Q: What does HISS+SOC give for a (110) film of Zr4NS (about 8 Å thick ({100} on the underlying tetragonal axes), with O for the outermost S)?
A: The DOS near E$_F$ (about ±0.2 eV) is 0.566 states/eV per atom.

Q: What does r²SCAN give for a Mn substitutional on Ru (14-fold site) in Ru$_6$GeSi$_5$ (#47) (1 in 12)?
A: The unit cell dimension a is 2.916 Å, the unit-cell edge length b is 5.839 Å, the lattice parameter c is 8.759 Å, the mean dopant–neighbour distance over the 14 closest atoms is 2.667 Å and the relative change in volume per atom is -1.126 %.

Task: estimate the r2SCAN+SOC result for a Se substitutional on Cu in La$_2$Cu$_2$O$_5$ (#55) (1 in 8).
Answer: DOS near E$_F$ (about ±0.4 eV) 0.189 states/eV per atom

Q: What does HSE06 give for FePt$_5$Zn$_4$ (#123) (remark: doubtful: it includes the strain energy of another functional's geometry)?
A: The formation energy from the elements is -0.68 eV/atom.

Q: What does PBEsol give for a W substitutional on La (site 1 of 2) in cubic La$_2$O$_3$ (#206) (1 in 16)?
A: The substitution energy E$_{sub}$ is 7.04 eV.

Task: estimate the r2SCAN+rVV10 result for the (11-20) surface plane of MoMnGaC (#164) (5.9 Å film).
Answer: DOS near E$_F$ (about ±0.2 eV) 0.559 states/eV per atom, spin polarization ratio near the Fermi energy -8.87 % and highest spin magnetic moment among all atomic sites 3.121 Bohr magnetons

Task: estimate the r²SCAN result for a neutral Ba vacancy (12-fold site) in Ba4Nb3O10 (I4/mmm) (34-atom cell).
Answer: average outward movement of the atoms coordinating the defect site 0.023 Å and maximum host-atom displacement Δr$_{max}$ 0.135 Å

Q: What does r2SCAN+SOC give for the (110) surface of NbV4W5 (P4/mmm) (4.4 Å film)?
A: The DOS near E$_F$ (about ±0.2 eV) is 1.323 states/eV per atom.

Q: What does PET-OMat-S (machine-learned potential) give for Mo$_5$B$_2$P (#140)?
A: The arithmetic mean of the Voigt and Reuss shear moduli is 111.1 GPa, the VRH Young's modulus is 292.6 GPa, the C$_{11}$ is 441.8 GPa, the C$_{12}$ is 162.5 GPa, the C$_{13}$ is 210.5 GPa and the C$_{33}$ is 348.3 GPa.

Q: What does PBEsol give for the (110) surface plane of MnFeNi$_2$ (#47) (6.0 Å film) (remark: not the ground state)?
A: The net magnetization is 1.81 Bohr magnetons per atom.

Q: What does SCAN+rVV10 give for the (001) surface plane of LaCoAl (#14) (10.1 Å film)?
A: The DOS near E$_F$ (about ±0.2 eV) is 0.653 states/eV per atom.

Task: estimate the r²SCAN result for MgHg$_2$S$_3$ (#8).
Answer: arithmetic mean of the Voigt and Reuss shear moduli 16.24 GPa, VRH Young's modulus 44.60 GPa, ν$_{VRH}$ 0.373, aggregate compressional wave velocity V$_P$ 3.718 km s⁻¹, aggregate shear-wave velocity V$_S$ 1.672 km s⁻¹ and Debye temperature from elastic wave velocities 192.4 K